DFT results

According to PET-OMAD-S (machine-learned potential), a neutral native Ag interstitial (Ag$_{\mathrm{i}}$) in monoclinic SrAg$_{6}$Zn$_{6}$ in C2/m (supercell size: 26 atoms, reference: pure elements) has a formation energy of 1.91 eV.

According to PET-OMat-S (machine-learned potential), a neutral Ni-site vacancy (V$_{\mathrm{Ni}}$) (site 1 of 5) in monoclinic Fe$_{3}$PtNi$_{8}$ in P2/m (supercell size: 24 atoms, reference: pure elements) has a formation energy of 1.79 eV.

At the DFT-PBEsol level, a neutral Te-site vacancy (V$_{\mathrm{Te}}$) (site 3 of 3) in orthorhombic ordered Mg$_{0.25}$Hg$_{0.75}$Te in Pmn2$_{1}$ (supercell size: 32 atoms, reference: pure elements) shows a formation energy of 1.54 eV.

According to PET-OMat-S (machine-learned potential), a neutral interstitial Kr atom (Kr$_{\mathrm{i}}$) in tetragonal Ba$_{2}$Ag$_{4}$BiAs$_{3}$ in P-4m2 (supercell size: 30 atoms, reference: pure elements) has a formation energy of 3.37 eV.

At the DFT-HSE06 level, a neutral Ni-site vacancy (V$_{\mathrm{Ni}}$) (site 1 of 2) in rhombohedral BiInNi$_{2}$O$_{6}$ in R3 (supercell size: 40 atoms, reference: pure elements) (remark: doubtful: it includes the strain energy of another functional's geometry) shows a formation energy of 1.75 eV.

At the DFT-r2SCAN level, a neutral Mg vacancy in CaMg2Zn9 in C2/m (36-atom cell, from the pure elements) shows a formation energy of 1.35 eV.

According to r²SCAN+D3(BJ), a neutral Sn-site vacancy (V$_{\mathrm{Sn}}$) in monoclinic Cs$_{2}$SnSb$_{2}$ in C2/c (supercell size: 30 atoms, reference: pure elements) (remark: doubtful: it includes the strain energy of another functional's geometry) has a formation energy of 2.45 eV.

According to PET-OMat-S (machine-learned potential), neutral Ga on the Zn site (Ga$_{\mathrm{Zn}}$) (14-fold site) in tetragonal Pd$_{4}$Zn$_{2}$GaSn in P4/mmm (supercell size: 32 atoms, reference: pure elements) has a formation energy of 0.12 eV.

According to DFT-r2SCAN, neutral Al on the Ni site (Al$_{\mathrm{Ni}}$) (site 2 of 3) in monoclinic Rh$_{2}$Ni$_{5}$Al$_{7}$ in P2/m (supercell size: 28 atoms, reference: pure elements) has a formation energy of 1.47 eV.

At the PET-MAD-S 1.6 (machine-learned potential) level, a neutral Mo-site vacancy (V$_{\mathrm{Mo}}$) in B2 W$_{0.5}$Mo$_{0.5}$ (in the molybdenum-rich limit, using a cell of 32 atoms) shows a formation energy of 3.37 eV.

According to HSE06+D3(BJ), a neutral Te-on-In antisite (6-fold site) in In2Sb2SeTe5 in Cm (30-atom cell, from the pure elements) (remark: doubtful: it includes the strain energy of another functional's geometry) has a formation energy of 1.43 eV.

According to DFT-PBEsol, neutral Co on the Ag site (Co$_{\mathrm{Ag}}$) in cubic NbCo$_{4}$Ag in F-43m (supercell size: 24 atoms, reference: pure elements) has a formation energy of -0.26 eV.